Calculations on Ir(acac)(CO)2* → Ir(CO)2* + acac* (acac = acetylacetonate) on Ir(111) with a preadsorbed NH layer of 5.6 per nm² (1.61 nm² cell, acac: acetylacetonate) with harmonic transition-state theory on rev-vdW-DF2 (remark: this method missed its lab check on clean surfaces' barriers; the layer has a lower arrangement that the search missed; the barrier may be far too high, as the path may not begin at the reactant's lowest pose; the layer rearranges into a higher form than its reference, and a lower one may exist; the search may have missed a lower arrangement of the layer; DFT didn't follow the whole path; may be too fast, as any rise to the separated fragments isn't counted) yield a 200 °C forward rate constant, log10(k/s⁻¹) of -5.9, a 300 °C forward rate constant, log10(k/s⁻¹) of -2.5, a 400 °C forward rate constant, log10(k/s⁻¹) of -0.1 and a log10 of the reactive uptake coefficient at 300 °C, excluding site blocking by the layer of -1.3.

Calculations on the surface step cyclo-CCHCHCHCH* → cyclo-CCCHCHCH* + H* on θ-CuAl2(101) (Al/Cu termination) with harmonic transition-state theory on optB88-vdW//rev-vdW-DF2 (remark: the same calculation in rev-vdW-DF2 missed its lab check on barriers) yield a 200 °C forward rate constant, log10(k/s⁻¹) of -0.1, a 300 °C forward rate constant, log10(k/s⁻¹) of 2.2, a 400 °C forward rate constant, log10(k/s⁻¹) of 3.8 and a log10 of the reverse reaction rate per site in s⁻¹ at unit coverages and 300 °C of 3.9.

Calculations on HCHO* dissociation to CH2* + O* on CH2CHCHCH2/Mo(110) with 1.8 CH2CHCHCH2 species/nm² (in-plane cell area 1.12 nm²) with harmonic transition-state theory on RPBE//rev-vdW-DF2 (remark: the layer has a lower arrangement that the search missed) yield a 200 °C forward rate constant, log10(k/s⁻¹) of 8.5, a 300 °C forward rate constant, log10(k/s⁻¹) of 9.3, a 400 °C forward rate constant, log10(k/s⁻¹) of 9.9 and a log10 of the reverse reaction rate per site in s⁻¹ at unit coverages and 300 °C of -4.9.

Calculations on the surface step ScBr3* + H* → ScBr2* + HBr* on the Al/Sc-terminated Al3Sc(111) surface at a preadsorbed H coverage of 10.3 nm⁻² (in-plane cell area 1.16 nm²) with harmonic transition-state theory on rev-vdW-DF2 (remark: this method missed its lab check on clean surfaces' barriers; the layer rearranges into a higher form than its reference, and a lower one may exist; the path's real top is probably higher; only an estimate, as no saddle converged; may be too fast, as any rise to the separated fragments isn't counted) yield a log10 of the forward rate coefficient in s⁻¹ per surface site at 200 °C, for unit coverages of the reactants of -11.6, a log10 of the forward rate coefficient in s⁻¹ per surface site at 300 °C, for unit coverages of the reactants of -7.1 and a log10 of the forward rate coefficient in s⁻¹ per surface site at 400 °C, for unit coverages of the reactants of -4.0.